AlN₆W₅ [No. 156] / PET-OMat-S (machine-learned potential) (remark: without LO-TO splitting) / highest optical phonon frequency at Γ: 893 cm-1
InN₃Sc₂ [No. 12] / DFT-PBEsol (remark: without LO-TO splitting) / highest optical phonon frequency at Γ: 604 cm-1